formula, space group, method, remark, result
orthorhombic Nb11W, Immm, r2SCAN meta-GGA, -, compression modulus 183 GPa
orthorhombic PdPt5, Cmmm, r2SCAN meta-GGA, -, unscreened free-carrier plasma energy ħω_p 8.43 eV; smallest principal Drude plasma energy ħω_p 7.53 eV; lowest plasmon energy 22.96 eV; negative of the ratio of the real to the imaginary part of the permittivity at 633 nm 1.6; solar absorptance of an opaque sample 16 %; luminous transmittance T_lum for a 10 nm thin film 20 %
monoclinic Ag5Se2F, Cm, r2SCAN meta-GGA, -, 4d-projected electron count per Ag site in the occupied bands 9.8; occupied Ag 4d band center relative to the Fermi level -3.98 eV; 4p-projected electron count per Se site in the occupied bands 4.8; occupied Se 4p band center relative to the Fermi level -3.01 eV; 2p-projected electron count per F site in the occupied bands 5.7; occupied F 2p band center relative to the Fermi level -3.71 eV
triclinic C11H17FN8O3, P-1, r²SCAN+rVV10, -, volume per atom 9 A^3/atom
monoclinic C13H14BrNO3, C2, r²SCAN+rVV10, -, size of the Br NMR quadrupolar coupling CQ 528 MHz; highest Br NQR frequency 264 MHz
Ba7Bi4O, C2/m, r²SCAN+rVV10, -, 2p-projected electron count per O site in the occupied bands 5.3; occupied O 2p band centre relative to the VBM -2.34 eV
RbLiGa2Cl8, R-3, r²SCAN + SOC, -, r2SCAN band gap with spin-orbit coupling 5.21 eV
rhombohedral Sr3Rh7P2, R-3m, r2SCAN meta-GGA, -, unscreened free-carrier plasma energy ħω_p 3.40 eV; smallest principal Drude plasma energy ħω_p 2.94 eV; lowest plasmon energy 21.52 eV; negative of the ratio of the real to the imaginary part of the permittivity at 633 nm 0.46; solar absorptance of an opaque sample 40 %; luminous transmittance T_lum for a 10 nm thin film 34 %
orthorhombic K5RhO4, Pmmn, r2SCAN meta-GGA, -, EFG tensor eigenvalue Vzz for Rh 9.12 ×10²¹ V/m²; Rh quadrupolar asymmetry parameter ηQ 0.66
ScZr2Cu, Immm, r2SCAN meta-GGA, -, average Bader charge of Sc 1.39 e; average Bader charge of Zr 0.12 e; average Bader charge of Cu -1.62 e
hexagonal V4AuC3, P63/mmc, r2SCAN meta-GGA, -, ε1 at 633 nm -7.8; ε″(633 nm) 20
orthorhombic V3Rh5, Cmmm, r2SCAN meta-GGA, -, average Bader charge of V 1.17 e; average Bader charge of Rh -0.70 e
tetragonal Zr2Co2Ag, P4/mbm, r2SCAN meta-GGA, "metallic, and in good metals electrons carry most of the heat", ratio of bulk to shear moduli (K/G) 2.27; longitudinal acoustic velocity 5.00 km/s; sound velocity vT (shear mode) 2.63 km/s; Debye sound velocity vD 2.94 km/s; ΘD 343 K; minimum lattice contribution to the thermal conductivity 0.87 W m-1 K-1
triclinic Sr2MnMoO6, P1, r²SCAN+U shifted to the HSE06 gap, -, refractive index at 53° from [001] at a wavelength of 589 nm 1.84; RI at 589 nm (vibration direction 50° from b) 1.90; n(589 nm) at 36° from the a axis 2.47
tetragonal SrLaMnWO6, I-4, r²SCAN+U, -, largest sphere-integrated spin magnetic moment 4.14 Bohr magnetons
orthorhombic PaIrS4, Cccm, r²SCAN shifted to the HSE06 gap, -, refractive index at 589 nm for light polarized along a 3.59; refractive index nb at 589 nm 3.44; refractive index at 589 nm for light polarized along c 4.04
hexagonal Ca6VN5, P63/mcm, r2SCAN meta-GGA, -, 3d-projected electron count per V site in the occupied bands 3.5; occupied V 3d band centre relative to the VBM -2.51 eV; 2p-projected electron count per N site in the occupied bands 4.7; occupied N 2p band centre relative to the VBM -2.19 eV
tetragonal NbPd12Sn3, P4/mmm, r2SCAN meta-GGA, -, enthalpy of formation -0.5 eV per atom
PtCu2Au, Pmmm, r2SCAN meta-GGA, -, average volume of platinum atoms by Bader partitioning 17.3 Å3; average volume of copper atoms by Bader partitioning 10.5 Å3; average volume of gold atoms by Bader partitioning 17.6 Å3
antiperovskite Mg3BiN, -, r2SCAN meta-GGA, -, pressure coefficient of the band gap dE_g/dP 30.3 meV/GPa; calculated band-gap deformation potential dE_g/d ln V -2.45 eV; bulk modulus of elasticity 80.8 GPa
trigonal CsLiPuBr6, P-31c, r²SCAN+U, -, average Bader charge of Cs 0.89 e; average Bader charge of Li 0.92 e; average Bader charge of Pu 2.12 e; average Bader charge of Br -0.66 e
CaCu7O12, Im-3, r2SCAN meta-GGA, -, modulus of rigidity 77.7 GPa; elastic modulus (E) 206 GPa; Poisson coefficient 0.33; ρ 5.99 g/cm³; bulk modulus of elasticity 198 GPa; A^U 0.00
monoclinic ScPd2Au2, C2/m, r2SCAN meta-GGA, -, volume per atom 17 A^3/atom
orthorhombic Sr2NbN3, Cmc21, r²SCAN shifted to the HSE06 gap, -, refractive index at 589 nm for light polarized along a 2.45; refractive index nb at 589 nm 2.38; refractive index at 589 nm for light polarized along c 2.35
rhombohedral La2GeAt2, R-3m, r²SCAN+rVV10, -, in-plane (ab) electron effective mass 0.32 mₑ; me*[001] 23 mₑ
tetragonal CsTlGeI4, I4mm, r²SCAN+rVV10, -, enthalpy of formation -0.8 eV per atom
orthorhombic Ca2IrCuGa, Imm2, r2SCAN meta-GGA, -, elastic tensor component C44 26.7 GPa; elastic tensor component C55 48.5 GPa; elastic tensor component C66 25.6 GPa
orthorhombic Cu4AuZn3, Pmma, r2SCAN meta-GGA, -, first-neighbor distance r(Cu–Zn) 2.54 angstrom; first-neighbor distance r(Cu–Au) 2.64 angstrom
Eu3ReO6, P21/c, r2SCAN meta-GGA, -, volume per atom 14 A^3/atom
monoclinic Li2TlBi3S6, C2/m, HSE06 hybrid DFT, -, calculated band gap 0.8 eV
orthorhombic HfRhIrPt, Pmmm, r2SCAN meta-GGA, -, elastic tensor component C11 410 GPa; elastic tensor component C12 201 GPa; elastic tensor component C13 189 GPa; elastic tensor component C22 421 GPa; elastic tensor component C23 180 GPa; elastic tensor component C33 425 GPa
NaCa2Si3O8(OH), P-1, r²SCAN shifted to the HSE06 gap, -, n(589 nm) at 17° from the a axis 1.60; refractive index at 26° from [001] at a wavelength of 589 nm 1.61; RI at 589 nm (vibration direction 4° from b) 1.63